* CaAg2SnS4 (I222): DFT (r2SCAN) formation energy per atom -0.80 eV per atom
* In2Ba5As6 (Pbam): r2SCAN+rVV10 Vzz(In) 12.2 ×10²¹ V/m², electric field gradient asymmetry η at the indium nucleus 0.01, magnitude of CQ(In) 228 MHz, highest ν_NQR(In) 38.0 MHz
* RuLaGeSi (P21/m): DFT (r2SCAN) nearest-neighbour Ru–Si distance 2.38 angstrom, nearest-neighbour Ru–Ge distance 2.49 angstrom, nearest-neighbour La–Si distance 3.05 angstrom
* AgPN2 (I-42d): GW (G0W0 from r2SCAN) calculated direct band gap 4.25 eV, quasiparticle renormalization factor Z at the VBM 0.79, QP weight at the CBM 0.82, calculated Eg (with SOC) 3.41 eV, calculated smallest direct gap including spin–orbit coupling (SOC) 4.15 eV
* TiO7I2 (Cmc21): r2SCAN+rVV10 electron DOS mass mde 1.7 m_0, effective density of states in the conduction band at 300 K 5.6e+19 cm^-3, energy separation between the two lowest conduction bands 0.01 eV, hole effective mass mh* 0.97 m_0, density of states effective mass of holes 2.4 m_0, effective DOS Nv (T = 300 K) 9.6e+19 cm^-3
* C3H5F5N2O2V2 (P21): r2SCAN+rVV10 effective electron mass m*e (∥ [101]) 4.1 m_0
* Ba4SbAsI2 (P2/m): hybrid DFT (HSE06) calculated direct band gap 1.49 eV, calculated Eg (with SOC) 1.39 eV, calculated smallest direct gap including spin–orbit coupling (SOC) 1.39 eV
* Sr2Au2Zn3 (C2/m): DFT (r2SCAN) bulk modulus B0 55 GPa
* MnLi5O4 (P-1): r2SCAN+U net magnetic moment μ 0.00 μB/atom
* Au3Ca2 (Immm): DFT (r2SCAN) width of the hyperbolic frequency range 0.00 eV, mean imaginary part of the interband dielectric function from 800 to 2500 nm 25
* strontium metaphosphate (C2/c): r2SCAN shifted to the HSE06 gap RI (long-wavelength limit) 1.57, electronic contribution to the dielectric constant 2.46, real refractive index (589 nm) 1.58, long-wavelength Δn 0.031, Δn at 589 nm 0.032, Abbe number 81; vs experiment: SrP2O6 (amorphous): refractive index = 1.5614 (at 546 nm)
* Ag2CuSc (I-4m2): DFT (r2SCAN) color coordinate L* 74, a* (CIELAB colour) 7, b* 6, metric chroma C*ab 9
* SrSn6Bi2 (C2/m): r2SCAN+rVV10 formation energy per atom -0.17 eV per atom
* AlAgCuY (F-43m): DFT (r2SCAN) DOS at EF 0.34 per eV per atom
* Ti3Co2Ni (P-3m1): DFT (r2SCAN) DOS at EF 0.66 per eV per atom
* Al11CrY (C2/m): DFT (r2SCAN) resistivity–mean free path product along the worst axis 34.4 ×10⁻¹⁶ Ω m²
* AlBe2Zr2 (P4/mbm): DFT (r2SCAN) Vzz(Zr) -9.99 ×10²¹ V/m², electric field gradient asymmetry η at the zirconium nucleus 0.38, magnitude of CQ(Zr) 42.5 MHz, highest ν_NQR(Zr) 12.4 MHz, Vzz(Be) 0.30 ×10²¹ V/m², electric field gradient asymmetry η at the beryllium nucleus 0.89
* MgK3Br5 (I4/mcm): r2SCAN+rVV10 average K Bader charge 0.86 e, average Mg Bader charge 1.69 e, average Br Bader charge -0.85 e
* Ti2ZrSr3O9 (P-3m1): r2SCAN shifted to the HSE06 gap RI (long-wavelength limit) 2.13, electronic contribution to the dielectric constant 4.53, real refractive index (589 nm) 2.19, long-wavelength Δn 0.001, Δn at 589 nm 0.000, Abbe number 23
* VCrCo (P4/nmm): DFT (r2SCAN) plasma frequency ωp 2.93 eV, √⟨v_F²⟩ 2.37 ×10⁵ m/s, ρλ 15.4 ×10⁻¹⁶ Ω m², ħω_p,min 1.71 eV, largest principal plasma frequency 3.38 eV, best-axis ρλ 11.1 ×10⁻¹⁶ Ω m²
* AsTeBr (P3m1): r2SCAN+rVV10 electron DOS mass mde 0.28 m_0, effective density of states in the conduction band at 300 K 3.8e+18 cm^-3, energy separation between the two lowest conduction bands 0.54 eV, hole effective mass mh* 0.71 m_0, density of states effective mass of holes 1.9 m_0, effective DOS Nv (T = 300 K) 6.8e+19 cm^-3
* Pd3La2Ca (P4/mmm): DFT (r2SCAN) resistivity–mean free path product along the worst axis 15.3 ×10⁻¹⁶ Ω m²
* Pt3VTa2 (Pmma): DFT (r2SCAN) shear elastic modulus 120 GPa, tensile modulus 311 GPa, ν 0.29, density ρ 17.7 g/cm3, incompressibility K 246 GPa, universal anisotropy index A^U 0.30
* MoMnN2 (Pbcm): DFT (r2SCAN) Vzz(Mn) -3.88 ×10²¹ V/m², electric field gradient asymmetry η at the manganese nucleus 0.03, magnitude of CQ(Mn) 31.0 MHz, highest ν_NQR(Mn) 9.29 MHz, Vzz(Mo) -3.24 ×10²¹ V/m², electric field gradient asymmetry η at the molybdenum nucleus 0.16
* Ga5In4 (I4/mmm): DFT (r2SCAN) formation energy per atom 0.10 eV per atom
* Ce(H2PO2)3·H2O (P-1): r2SCAN+rVV10 Js 0.055 T
* AlFe2Ge (P4/mmm): DFT (r2SCAN) plasma frequency ωp 4.40 eV, √⟨v_F²⟩ 3.47 ×10⁵ m/s, ρλ 10.3 ×10⁻¹⁶ Ω m², ħω_p,min 4.32 eV, largest principal plasma frequency 4.57 eV, best-axis ρλ 10.1 ×10⁻¹⁶ Ω m²
* Ta2V3C4 (C2/m): DFT (r2SCAN) elastic modulus c46 4.1 GPa
* Y6Sb5Te (C2/m): r2SCAN+rVV10 resistivity–mean free path product along the worst axis 41.3 ×10⁻¹⁶ Ω m²
* W2ZnCuO8 (P1): r2SCAN+U net magnetic moment μ 0.00 μB/atom
* In2IrRhMg4 (P-6m2): DFT (r2SCAN) Vzz(Rh) 3.68 ×10²¹ V/m², electric field gradient asymmetry η at the rhodium nucleus 0.00
* NbFr2Br4Cl2 (I4/mmm): r2SCAN+rVV10 nearest-neighbour Nb–Cl distance 2.39 angstrom, nearest-neighbour Nb–Br distance 2.61 angstrom, nearest-neighbour Fr–Br distance 3.76 angstrom